Calculated properties

rev-vdW-DF2 gives the reaction RuCp2* → Ru(cyclo[CCHCHCHCH])(Cp)* + H* on Ru(10-15) precovered with 1.8 (Cp) per nm² (lateral cell area: 1.69 nm²) (remark: this method missed its lab check on clean surfaces' barriers) an apparent activation energy relative to the gas-phase reactant of -2.22 eV. HSE06 on r²SCAN geometries gives an O atom (bonded to 3 In and 1 Ga at 1.99 to 2.21 Å) in indium gallium oxide (amorphous, 2 In per 1 Ga) (melt-quench model no. 4, without defects) (remark: such values missed their lab check; a learned potential made the glass) an oxygen-17 quadrupolar coupling C_Q of 1.61 MHz. DFT-r2SCAN gives Ga2O3 (space group R-3c) (corundum-type structure, in shear on (0001) along [2-1-10], other stresses relaxed) a separation of the gallium–oxygen neighbours most extended by the load when sheared to 0% strain of 2.076 Å, a separation of the gallium–oxygen neighbours most extended by the load when sheared to 1.4% strain of 2.096 Å, a separation of the gallium–oxygen neighbours most extended by the load when sheared to 3.5% strain of 2.129 Å, a separation of the gallium–oxygen neighbours most extended by the load when sheared to 7% strain of 2.191 Å, a separation of the gallium–oxygen neighbours most extended by the load when sheared to 10.5% strain of 2.267 Å and a separation of the gallium–oxygen neighbours most extended by the load when sheared to 12.2% strain of 2.308 Å. r²SCAN+rVV10 on rescaled r²SCAN geometries gives C bound to the Al vacancy in tetragonal Ru$_{2}$Al$_{3}$ (space group No. 139) (lowest-energy Al site, C coordinated by 4 Ru and 1 Al, vacancy formation energy included, C from CH$_{4}$ releasing H$_{2}$, Al referenced to the pure element) (remark: not checked against measurements) an E$_{sol}$ (no ZPE) of 4.01 eV and a ZPE-corrected solution energy (ZPE from r2SCAN) of 3.44 eV. rev-vdW-DF2 gives SiHCl3 adsorbed on Si-terminated tetragonal MoSi2(112) precovered with 14.5 F per nm² (1.24 nm² cell) (remark: the surface itself rearranges; the layer has a lower arrangement that the search missed; may include a further rebuilding of the surface) a d$_{max}$(Cl-Si) within the adsorbate of 2.07 Å and an internal Si-H bond length of the adsorbate of 1.48 Å. ωB97M-V//ωB97X-D3(BJ) gives the gas-phase reaction MoCl$_{5}$(pyridine) + e⁻ → MoCl$_{4}$(pyridine)⁺ + Cl⁻ + e⁻ (py: pyridine) (remark: not checked against measurements) a thermodynamic threshold (T = 0 K) of 6.27 eV. r²SCAN on HSE06 geometries gives Mg on C's site next to N on C's site in C (space group Fd-3m) (charge +1, spin 1, about C3v symmetry) (remark: such values missed their lab check; not corrected for spin contamination) a spin-spin dipolar zero-field splitting parameter D of 2122 MHz and an absolute value of the rhombic ZFS parameter E (spin-spin part) of 0.00 MHz. HSE06//r²SCAN+rVV10 gives HBr-treated TiO$_{2}$ anatase (001) (bare before treatment, 1.6 HBr/nm² adsorbed) (A = 1.28 nm² per surface cell) (remark: a rebuilt layer, which a real surface needn't reach; the starting surface has a lower form) a vacuum-referenced VBM of the slab's upper half of -8.27 eV and a conduction band minimum of the slab's upper half relative to vacuum of -5.02 eV. RPBE//rev-vdW-DF2 gives HCOOH(ad) → COOH(ad) + H(ad) on EtCp/Ir(111) (EtCp precoverage 1.2 × 10¹⁴ cm⁻²) (lateral cell area: 1.61 nm²) (remark: not checked against measurements) a ΔE$_{rxn}$ (species adsorbed separately) of -0.52 eV. PBEsol (partly with r²SCAN force constants) + T-matrix and Boltzmann transport gives a Mn-on-Hf substitution (MnHf) in monoclinic hafnium oxide (-2 charge state with 5 unpaired electrons, scattering of phonons by free carriers excluded, 1×10^20 cm^-3 defects, axes labelled so that a < b < c) (remark: the same calculation in r2SCAN missed its lab check on dopants that give free carriers; the defect's scattering is probably a little low; leaves out scattering by the defect's spin or reorientation; the host's anharmonic force constants fit less well than usual) a lattice thermal conductivity along the a axis at 300 K of 11.2 W/m·K, a lattice contribution to the thermal conductivity along [010] at 300 K of 12.8 W/m·K and a κ$_{ph}$ (⊥ ab, T = 300 K) of 9.77 W/m·K. LC-ωPBE-D3(BJ)/SMD//B3LYP-D4 predicts that the oxidation of the Ge–Si bond in the SiGe cluster model GeHF$_{2}$-SiH$_{3}$ by H$_{2}$O$_{2}$ in aqueous solution (3 additional explicit water molecules, 1 M etchant, stepwise oxidation) (remark: this method missed its lab check; ωB97M-V's barriers for Ge and SiGe are far above those from measured etch rates) has a Gibbs free energy barrier at 25 °C (largest rise from the reactants or any preceding minimum) of 109.3 kJ/mol and a log10 of the pseudo-first-order Eyring rate constant per bond in s⁻¹ at 25 °C and 1 mol/L etchant of -6.4. DFT-r2SCAN predicts that an In atom (bonded to 6 O at 2.08 to 2.60 Å) in amorphous phase of In-Ga-Zn-O with 10:1:1 cation stoichiometry (melt-quench model no. 6, without defects) (remark: such values missed their lab check, which had only other elements; a learned potential made the glass; the sign means little, as η is near 1) has a ¹¹⁵In nuclear quadrupole coupling constant (C_Q) of -199 MHz and an EFG tensor asymmetry of 0.92. ωB97M-V with measured sublimation enthalpies and rev-vdW-DF2's formation energy of the solid predicts that the reaction 7/2 Ti(N(CH3)2)2Cl2(g) + 1/2 Si2Cl6(g) → TiSi(s) + 5/2 TiCl4(g) + 7 CH3NCH2(g) + 7/2 H2(g) (remark: this method missed its lab check) has a reaction enthalpy at 298 K of 9.01 eV. r²SCAN+rVV10 gives the band of the Si-O stretch of OH bonded to Si (mixed with the motion of the slab's own bonds; bend of OH bonded to Si; 2 modes per cell) at the reacting site before the step O-SiMe3* + ZnEt2 → O-ZnEt* + SiMe3Et (earlier: SiMe3(NMe2) binds at O-H and loses NMe2 as HNMe2) on (101)-oriented alpha-cristobalite SiO$_{2}$ with 4.9 Q3 Si-OH surface sites per nm² (A$_{cell}$ = 1.6 nm²) (remark: not checked against measurements) an I$_{IR}$ per cell (E ⊥ surface) of 7.7 km/mol. transition-state theory on RPBE//r²SCAN+rVV10 predicts that the reaction AsH3(g) → AsH2* + H* (dissociative adsorption) at the two atoms of one dimer (bare As and bare As) on clean AlAs(001)-c(4×4)β surface (the block's centre dimer, cell area 1.28 nm²) (remark: r2SCAN+rVV10 missed its lab check on barriers) has a log10 of the pseudo-first-order rate constant (s⁻¹) for reaction of a free site with the gas at 1 Torr and 400 °C of -9.8, a log10 of the pseudo-first-order rate constant (s⁻¹) for reaction of a free site with the gas at 1 Torr and 550 °C of -7.3 and a log10 of the pseudo-first-order rate constant (s⁻¹) for reaction of a free site with the gas at 1 Torr and 700 °C of -5.5. HSE06 on r²SCAN geometries gives an O atom (bonded to 3 In and 1 Zn; 3.17 Å from the defect) at an O vacancy holding one H (charge -1; as H on metal; the missing O was bonded to 1 In, 1 Ga and 2 Zn; nearest metals Ga at 1.7 Å, Zn at 1.9 Å, Zn at 1.9 Å, In at 2.6 Å and Ga at 3.2 Å) in amorphous In-Ga-Zn oxide (In:Ga:Zn = 4:2:3) (remark: such values missed their lab check; a learned potential made the glass; metals trap two of the electrons, and in HSE06 such forms are almost never as stable as charge +1) an oxygen-17 quadrupolar coupling C_Q of 3.14 MHz. DFT-r2SCAN predicts that Si dangling-bond defect backed by Ge, O and Si, one each, near the interface of HfO$_{2}$/SiO$_{2}$ on Si$_{0.75}$Ge$_{0.25}$(001) strained to Si (0.6 Å into the Si0.75Ge0.25 from interface 1, the upper (001) face of Si0.75Ge0.25 against SiO2, total charge 0, reaction: Si• + H2O → Si-OH + H) (remark: one path at one site in one model; the released atom ends up bonded, not free; an end point may not be fully relaxed; the path dips below its start; not checked against measurements) has an energy of the initial state with respect to the neutral dangling bond plus free H$_{2}$O of -0.13 eV. optB88-vdW//rev-vdW-DF2 gives the AlI$_{3}$ adsorbate on the Al termination of Al$_{3}$Ta(110) with an existing N(CH$_{3}$)$_{2}$ adlayer (3.6 N(CH$_{3}$)$_{2}$ nm⁻²) (lateral cell area: 1.4 nm²) (remark: the same calculation in rev-vdW-DF2 missed its lab check on clean surfaces; the layer rearranges into a higher form than its reference, and a lower one may exist; it may split as it lands) a ΔE$_{ads}$ (negative for stable adsorption) of -1.54 eV and a change in adsorbate binding energy from the clean surface (positive = weakened, negative = strengthened) of 1.06 eV. LAK gives the N site occupied by C in a stack of amorphous Al$_{2}$O$_{3}$ between two TiN(001) contacts with an extra 5.2 O per nm² (electrode termination layer at interface 1, number of Ti neighbours = 5, sheet density 8.6×10¹³/cm²) (remark: one site in one model) a charge state of the C atom by Bader charge partitioning of -1.85 e. rev-vdW-DF2 predicts that the reaction Rh(acac)3* → Rh(acac)2* + acac* on Rh(111) predosed with 1.3 acac per nm² (1.57 nm² cell, acac: acetylacetonate) (remark: this method missed its lab check on clean surfaces' barriers; DFT didn't follow the whole path; further bonds break past the saddle) has a reaction barrier measured from the adsorbed reactant of 1.89 eV. DFT-PBEsol predicts that nonstoichiometric perovskite SrZrO$_{3}$ missing 1 Sr and 1 O per 8-formula-unit supercell (lowest-energy config. found, stress = 0, SG Pm, pseudocubic a ≤ b ≤ c, single domain, 0 K, const. strain) (remark: not checked against measurements; the cell is polar, so this may be a frozen ferroelectric's response) has a ΔD/(ε$_{0}$ ΔE) along c between E = ±1 MV/cm of 33.6, an electric-field-induced polarisation in the c direction at 1 MV/cm of 2.89 μC/cm² and a stored energy density at 1 MV/cm along the c axis of 1.44 J/cm³. DFT-r2SCAN gives an Al-on-C substitution (AlC) in 4H-silicon carbide (space group No. 186) (k configuration on the C sublattice, M(q = +4) = 1 μ_B, M(q = +3) = 2 μ_B) (remark: it has rearranged away from the named sites; the spin is unsure; a lower electronic state was found; one charge would lose its carrier to a band; from an extrapolated curve; such values missed their lab check) an energy released on relaxing charge state +4 from the equilibrium geometry of charge state +3 to its own of 0.66 eV. DD-r²SCAN gives Ir on Zr's site in monoclinic ZrO2 (space group P21/c) (net spin 0 μB at charge -1 and 1 μB at charge -2) (remark: a lower electronic state was found; one charge is never the lowest (negative U); such values missed their lab check) an optical ionization energy (vertical) for electron detrapping from charge -2 of 4.39 eV. DD-r²SCAN gives Sn on In's site next to a vacancy of In in CuAu-I ordered InGaAs2 (space group P-4m2) (an ordered alloy, in its lowest form at each charge) (remark: not checked against measurements) a relaxation volume in charge state -2 with the Fermi level at the valence band maximum of -25.2 Å^3, a V$_{rel}$ (q = -2, E$_{F}$ = CBM) of -57.1 Å^3, a strain derivative of the defect formation energy, dE_f/dε, for biaxial tension in the (001) plane, q = -2, E$_{F}$ at the VBM of 193 meV/%, a min. dE_f/dε over orientations (uniaxial stress ∥ [100], tetragonal cell, tensile ε > 0, q = -2, E$_{F}$ = E$_{VBM}$) of 94 meV/% and an upper limit over orientations of the formation energy vs. tensile strain slope, [100] uniaxial stress in the tetragonal setting, charge -2, Fermi energy at the valence band edge of 96 meV/%.